DFT results

S at the Σ11 (332)[11̄0] STGB in fcc Cu (interstitial, 3.34 solute atoms per nm²) was studied in r²SCAN, where its shortest S-Cu contact equals 2.30 Å, its shortest S–S interatomic distance equals 2.53 Å, its Bader charge of the S solute equals -0.64 e and its additional expansion perpendicular to the boundary plane vs. the clean boundary equals 0.38 Å.